Computed values

We ran TASK on r2SCAN geometries on In-substituted Si3Ge (P-4m2, 12.5% of the Ge sublattice, dopant concentration 1.5×10²¹ cm⁻³) (ordered alloy, periodic array of neutral dopants, at the undoped r2SCAN lattice, no spin-orbit coupling) (remark: the same calculation in HSE06 missed its lab check) and found that its calculated band-gap change ΔE_g for jellium hole doping of the pure host to the same carrier concentration is 0.034 eV, its hole optical effective mass (undoped host, same hole concentration, jellium background) is 0.345 m_0 and its bare plasma energy of the undoped host with the same number of holes in jellium is 2.45 eV.
We ran r2SCAN-D4//ωB97X-D3(BJ) on the gas-phase dissociation HfCp2H2 → HfCp2H + H (remark: not checked against measurements) and found that its bond dissociation energy D_0 is 3.04 eV.